[r2SCAN+rVV10] 4H polytype SiC(11-20), adsorbed Br coverage 14.9 nm⁻² on the initially clean surface, 1.07 nm² cell (remark: a rebuilt layer, which a real surface needn't reach; from a provisional projection): ICOHP_avg,before of retained Si–C back bonds for surface Si that ends up bonded to 1 added Br = -7.70 eV, bond-averaged ICOHP for intact back bonds from surface Si with 1 added Br to neighboring C, after modification = -7.62 eV